DFT results

* (100) OsCuSr₂O₆ surface [I4/m], t_film = 8.0 Å: HISS theoretical bandgap energy 0.70 eV
* Pb2O3 [Pnma], (001) surface, 11.7 Å film: mBEEF (remark: doubtful: the cells may differ in a second way, such as a distortion that only some of them made, so their differences needn't come from the stated change) VBM depth below vacuum 5.39 eV
* NbHf₄C₂N₃ [I4mm]: DFT-PBEsol mean density of states in a window of roughly ±0.4 eV centred on E_F 0.288 states/eV per atom
* ZnBa₂AsSb [P2₁/m]: hybrid DFT (HSE06) atomic volume 35.4 Å³ per atom
* FeZn [P4/mmm], (101) surface, 10.5 Å film: hybrid DFT (HSE06) theoretical bandgap energy 0.00 eV
* Al₆GaBN₈ [P4̄m2]: DFT (r2SCAN) unit cell dimension a 6.088 Å, c-axis lattice parameter 4.279 Å
* TaCo3 [I4/mmm]: DFT (r2SCAN) mean density of states in a window of roughly ±0.4 eV centred on E_F 1.058 states/eV per atom
* Al₂GaPSb₂ [P1], Se_Sb (site 2 of 4), sublattice concentration 1/8: PBEsol+D3 (remark: doubtful: it includes the strain energy of another functional's geometry) substitutional energy -0.63 eV
* Y₂GeCl₂, S_Cl in a sheet, sublattice concentration 1/14: DFT (r2SCAN) (remark: doubtful) vacuum work function 4.45 eV
* AlIn₂Te₃ [C2/m]: HSE06+D3 atomic volume 34.5 Å³ per atom
* Al₃Co₄Fe [P4/mmm]: PBEsol+DMFT largest screened d-shell local moment in the paramagnetic phase 2.512 Bohr magnetons, largest instantaneous d-electron local moment 2.740 Bohr magnetons
* (100) Zn₃Pt surface [I4/mmm], t_film = 9.5 Å: optPBE-vdW vacuum work function 4.66 eV
* Zn₄SeTe₃ [P4̄3m], As_Se, sublattice concentration 1/4: r2SCAN+D3(BJ) (remark: doubtful) substitutional energy 1.71 eV
* LaNi2In [Pmma], Mg substituting for In, 1 in 8: MACE-MPA-0 (machine-learned potential) substitutional energy 0.50 eV
* AlCo₂Sc [Pm3̄m]: DFT-PBEsol atomic volume 12.9 Å³ per atom
* (100) SnZn₂Au₈ surface [C2/m], t_film = 14.1 Å: vdW-DF-cx (remark: doubtful: it includes the strain energy of another functional's geometry) surface energy σ 1.74 J m⁻²
* Pd₃Zr [I4/mmm], Zr_Pd× (site 2 of 2), Zr-rich limit, 32-atom supercell: MACE-MPA-0 (machine-learned potential) defect formation enthalpy ΔH_f -0.18 eV
* (010) Bi₂Sr₂O₂Se₃ surface [C2/m], t_film = 8.1 Å: DFT (r2SCAN) average distance from each atom to its closest neighbor 2.357 Å, distance between the top and bottom atomic planes of the slab 6.486 Å, separation of the closest pair of atoms 2.048 Å
* (001) SnCaBa surface [Pnma], t_film = 4.8 Å: HSE03 (remark: doubtful: it includes the strain energy of another functional's geometry) surface energy σ 0.44 J m⁻²
* tetragonal perovskite HfSrO₃, Bi_Hf, sublattice concentration 1/8: SevenNet-l3i5 (machine-learned potential) substitutional energy 8.65 eV
* Y2Ni2O5 [P42/m]: DFT-PBEsol C44 50.83 GPa, highest zone-center phonon frequency of the computed cell 634.8 cm⁻¹, ν (Hill average) 0.319, longitudinal sound velocity v_l (polycrystalline) 6.569 km s⁻¹, isotropic aggregate V_S 3.385 km s⁻¹, θ_D from the mean sound velocity 504.7 K
* (100) SnK₂Br₄ surface [C2/m], t_film = 6.2 Å: hybrid DFT (HSE06) VBM depth below vacuum 5.54 eV
* GaMn₈Ge₃ [Amm2]: DFT (r2SCAN) spin polarisation in the vicinity of the Fermi level -40.01 %, highest spin moment of any atom 3.991 Bohr magnetons
* Ir₆Sc₂B [Fm3̄m], Nb_Sc, sublattice concentration 1/8: r2SCAN+SOC substitutional energy 0.25 eV
* AlIn₂Sc₃N₆ [P2/m], C_N (next to 4 In and 2 Sc), 16.7% C-doped: hybrid DFT (HSE06) (remark: doubtful) theoretical largest E_g near the Fermi energy 0.466 eV
* Bi₄Pd₅Mg₄ [R3m], v_Bi× (site 4 of 4), 52-atom supercell: r2SCAN+SOC mean density of states in a window of roughly ±0.4 eV centred on E_F 0.353 states/eV per atom
* Pd₂Rh₅Ru [I4/mmm], v_Ru×, 32-atom supercell: optPBE-vdW mean density of states in a window of roughly ±0.4 eV centred on E_F 1.373 states/eV per atom
* (100) Sn₂Al₂La₃ surface [Immm], t_film = 8.8 Å: hybrid DFT (HSE06) (remark: doubtful: it includes the strain energy of another functional's geometry) surface energy σ 1.05 J m⁻²
* (112̄0) Zn₂AuY₃ surface [P3̄m1], t_film = 5.0 Å: DFT (r2SCAN) surface energy σ 1.14 J m⁻²
* CaPS3, neutral S-on-P antisite in a sheet, 40-atom cell: hybrid DFT (HSE06) theoretical largest E_g near the Fermi energy 1.632 eV, theoretical energy of the lowest unoccupied state relative to the highest occupied state 1.451 eV, net spin magnetisation per cell 1 Bohr magnetons, highest spin moment of any atom 0.150 Bohr magnetons
* Ti2NbAl3 [Cmmm], (010) surface, 11.9 Å film: optB86b-vdW (remark: doubtful: it includes the strain energy of another functional's geometry) surface energy σ 1.86 J m⁻²
* La2BiO5 [C2], N substituting for O (site 2 of 5), 1 in 20: DFT (r2SCAN) net spin magnetisation per cell 1 Bohr magnetons, highest spin moment of any atom 0.768 Bohr magnetons